First-principles data

## RhPt₃ (P4/nmm)
RPA@r²SCAN results
remark: doubtful: it includes the strain energy of another functional's geometry
formation energy per atom: 0.0 eV atom⁻¹

## CoPd2Ge4 (C2/m)
optPBE-vdW results
remark: doubtful: it includes the strain energy of another functional's geometry
formation energy per atom: -0.2 eV atom⁻¹

## Ta5Ni (P63/mmc)
MACE-MPA-0 (machine-learned potential) results
formation energy per atom: 0.1 eV atom⁻¹

## Ru₄Al₅Ge (Cmmm)
PBEsol results
formation energy per atom: -0.6 eV atom⁻¹

## Zn₂AlBiO₆ (R3)
PBEsol results
formation energy per atom: -1.7 eV atom⁻¹

## Cu₂GeO₃ (Cc)
SevenNet-l3i5 (machine-learned potential) results
remark: doubtful: it relaxed to a cell whose proportions differ from the given one's by over 8%
formation energy per atom: -0.9 eV atom⁻¹

## Mg2Hg2ZnTe5 (R3m)
HSE06 results
formation energy per atom: -0.6 eV atom⁻¹

## C26H8I2F14N2O4 (P-1)
r²SCAN+D3(BJ) results
formation energy per atom: -0.7 eV atom⁻¹